Computed values

At the BEEF-vdW level, BaSrMg12Zn8 (space group P-6m2) shows an energy of mixing from BaMg6Zn4 and SrMg6Zn4 in the P-6m2 structure of -0.445 meV/atom.